compound & space group & case & functional & remark & result \\
\hline
Pd7B3 & P63mc, no. 186 & - & PBEsol & - & formation energy -0.29 eV per atom \\
La2NiGaSi2 & Imm2, no. 44 & - & r2SCAN & - & net magnetic moment 0.00 μB per atom \\
Nd2BeSb4 & P-4m2 & - & r²SCAN+rVV10 & - & bulk modulus 69 GPa \\
VTeSe & P3m1, no. 156 & - & r²SCAN+rVV10 & the magnetic order is undecided & largest atomic moment 1.40 μB; magnetisation 0.21 T; size of the spin polarisation at Fermi level 79 %; lead of parallel spins over the best other order 0.0 meV per magnetic atom \\
BiSc3S6 & P21/m, no. 11 & - & r²SCAN+rVV10 & - & electrons' distance to the next band at their edge 0.38 eV; holes' least distance to the next band, among the states near their edge 0.07 eV; hole mass in the lightest direction 0.58 mₑ; hole mass in the heaviest direction 1.93 mₑ; distance from the holes' edge to the other spin's 0.00 eV; holes' distance to the next band at their edge 0.19 eV \\
K2NaInSb2 & Cmce & (010) surface & r2SCAN & - & surface energy 0.15 J/m² \\
Cu2InAlTe4 & I-4, no. 82 & - & r²SCAN+rVV10 & - & volume 28.4 Å³ per atom \\
Al2SnTe & I-42d & - & r²SCAN+rVV10 & - & static permittivity that screens a point charge 13.4 \\
Rh3Sn2 & P-3m1, no. 164 & (11-22) face & r2SCAN & - & surface energy 1.35 J/m² \\
Sc5Te8 & C2/m, no. 12 & (11-1) face & r2SCAN & - & work function 5.46 eV \\
Ba2TiS4 & Pnma, no. 62 & - & HSE06 & - & computed least direct gap 2.95 eV \\
FeBe8Si7As12P4 & P1, no. 1 & - & r2SCAN & the magnetic order is undecided & largest atomic moment 3.25 μB; magnetisation 0.08 T; size of the spin polarisation at Fermi level 100 %; lead of parallel spins over the best other order 16 meV per magnetic atom \\
YMoO3 & Pnma, no. 62 & (121) face & r²SCAN+U & - & surface energy 1.59 J/m² \\
Cr4OsGaC2 & P-6m2 & - & PBEsol & - & formation energy -0.16 eV per atom \\
Si24TeSe47 & P1 & - & rev-vdW-DF2 & - & volume 27.9 Å³ per atom \\
CdSiAsP & Cc, no. 9 & - & r²SCAN+rVV10 & - & volume 22.3 Å³ per atom \\
Ca4Zr4Ge7O24(CO4) & P1 & - & r2SCAN & - & bulk modulus 135 GPa \\
PtGa26As27 & F-43m, no. 216 & - & r2SCAN & - & shear modulus 39 GPa; Young's modulus 99 GPa \\
Y2Rh2Si & Immm, no. 71 & - & r2SCAN & - & density 7.01 g/cm³; energy above competing phases 62 meV/atom; cohesive energy 5.73 eV/atom; states at Fermi level 0.68 per eV per atom \\
PbCu16B14PoSe32 & I-4, no. 82 & - & r2SCAN & - & formation energy -0.10 eV per atom \\
Ca2PO3N & Pnma, no. 62 & - & r²SCAN+rVV10 & - & volume 12.2 Å³ per atom \\
Na3AlP2 & Ibam, no. 72 & (010) face & r²SCAN+rVV10 & - & semilocal electron affinity 1.01 eV; semilocal ionisation energy 2.87 eV \\
X1-Gd2SiO5 & - & (100) face & r2SCAN & - & ionization potential 5.57 eV \\
ilmenite-type CuVO3 & R-3, no. 148 & - & r2SCAN & - & electronic permittivity by r2SCAN 17.62 \\